P63/mmc AuSn(0001) on Fd-3m MgCu2(111) by r²SCAN+rVV10 (remark: the work of separation and contact potential missed their lab checks) -> work of separation 2.15 J/m², contact potential -0.51 eV
cubic HfO2(111) covered by D03 LaMg3(111) by r²SCAN+rVV10 (remark: this method failed a lab check: work of separation) -> work of separation 0.85 J/m²
CuZn(110) on Si3N4(10−10) (α-silicon nitride structure) by r²SCAN+rVV10 (remark: this method failed its lab check) -> work of separation 1.74 J/m²
cubic In2O3(100) covered by tetragonal Ba2OTe(001) by r²SCAN+rVV10 -> work of separation 0.65 J/m², interface dipole -1.99 eV
rhombohedral CuRhO2(10-14) covered by monoclinic Y2SiO5(10-1) by r²SCAN+rVV10 -> work of separation 1.07 J/m², interface dipole -0.77 eV
α-BiNbO4(010) covered by cubic ZnAl2O4(111) by r²SCAN+rVV10 -> work of separation 1.95 J/m², interface dipole 2.45 eV
P63/mmc WS2(0001) on F-43m GaN(111)A by r²SCAN+rVV10 -> work of separation 0.66 J/m², shortest distance across 2.65 Å, interface dipole 0.26 eV
tetragonal MgSiAs2(001) covered by cubic InP(100), lattice match 2 by r²SCAN+rVV10 -> work of separation 2.10 J/m², interface dipole 0.04 eV
hexagonal CuS(0001) covered by orthorhombic AuSn4(001) by r²SCAN+rVV10 -> work of separation 0.79 J/m², shortest distance across 2.64 Å, contact potential -1.26 eV
F-43m CdTe(111)B on P3121 GaPO4(0001) by r²SCAN+rVV10 -> work of separation 1.10 J/m², interface dipole 0.72 eV
SiC(111)B (F-43m) covered by orthorhombic PtSi(100) by r²SCAN+rVV10 (remark: this method failed a lab check: work of separation) -> work of separation 2.95 J/m²
SiO2(101) (I-42d) covered by tetragonal TlInTe2(100) by r²SCAN+rVV10 -> work of separation 0.16 J/m², shortest distance across 3.28 Å, interface dipole 0.24 eV
tetragonal Cu2ZnGeSe4(001) covered by tetragonal PdSe(001) by r²SCAN+rVV10 -> work of separation 0.73 J/m², interface dipole 0.64 eV
tetragonal TmOI(001) covered by tetragonal TaAs(001) by r²SCAN+rVV10 (remark: this method failed a lab check: work of separation) -> work of separation 0.31 J/m²
I41md NbP(001) on F-43m LiZnN(110) by r²SCAN+rVV10 (remark: this method failed a lab check: work of separation) -> work of separation 1.90 J/m²
F-43m TbNiSb(110) on Fdd2 Ba3P4(100) by r²SCAN+rVV10 -> work of separation 1.08 J/m², interface dipole 1.13 eV
orthorhombic Ba3P4(100) covered by zircon-type HfSiO4(110) by r²SCAN+rVV10 -> work of separation 0.68 J/m², interface dipole 1.77 eV
orthorhombic Ag2BaSnSe4(001) covered by tetragonal NbAs(001) by r²SCAN+rVV10 (remark: this method failed a lab check: work of separation) -> work of separation 0.48 J/m²
trigonal GeO2(10-11) covered by orthorhombic HfSi2(010) by r²SCAN+rVV10 (remark: this method failed a lab check: work of separation) -> work of separation 2.16 J/m²
Sr(111) in contact with rock salt-type HfC(110) by r²SCAN+rVV10 -> work of separation 2.49 J/m², work of adhesion (at most twice the metal's surface energy) 0.86 J/m², contact angle 0 degrees
skutterudite IrSb3(110) covered by bcc Mo(110) by r²SCAN+rVV10 (remark: this method failed a lab check: work of separation) -> work of separation 2.94 J/m²
monoclinic Nb2O5(100) covered by trigonal SiO2(10-10) by r²SCAN+rVV10 -> work of separation 2.51 J/m²
F-43m BP(111)B on R-3m KLaO2(0001) by r²SCAN+rVV10 -> work of separation 0.31 J/m², shortest distance across 3.27 Å, interface dipole 2.34 eV
monoclinic Ta2O5(100) covered by SiO2(101) (P4_12_12) by r²SCAN+rVV10 -> work of separation 2.03 J/m², interface dipole -0.55 eV
P4/nmm LaCuOS(001) on I41/amd HfSiO4(100) by r²SCAN+rVV10 -> work of separation 0.66 J/m², interface dipole 1.09 eV
R-3m TlBiTe2(01-12) on Fdd2 Sr3P4(100) by r²SCAN+rVV10 -> work of separation 0.97 J/m², interface dipole 0.52 eV
antiperovskite K3AuO(100) covered by anti-Ruddlesden–Popper Ca4Bi2O(001) by r²SCAN+rVV10 -> work of separation 0.97 J/m²
Pd(111) on LiAlO2(100) (γ-LiAlO2 structure) by r²SCAN+rVV10 (remark: this method failed a lab check: a work of adhesion's change between two substrates) -> work of separation 0.93 J/m², work of adhesion (at most twice the metal's surface energy) 0.93 J/m², contact angle 120 degrees
hexagonal GaN(11-20) covered by pyrochlore La2Sn2O7(100) by r²SCAN+rVV10 -> work of separation 1.44 J/m²
rhombohedral MgTiO3(10-14) covered by tetragonal Ba3SiO5(112) by r²SCAN+rVV10 -> work of separation 0.53 J/m², interface dipole -1.34 eV
tetragonal MgF2(110) covered by orthorhombic Zn2SnO4(001) [spinel (100)] by r²SCAN+rVV10 -> work of separation 0.64 J/m², interface dipole -1.10 eV
kesterite Cu2ZnSnS4(001) covered by orthorhombic Rb2S3(010) by r²SCAN+rVV10 -> work of separation 0.88 J/m², shortest distance across 2.24 Å, interface dipole -2.66 eV